With r2SCAN, we obtain for In₂BPAs₂ (Pm, No. 6) a mean distance from the B site to its 4 nearest neighbours of 2.163 Å.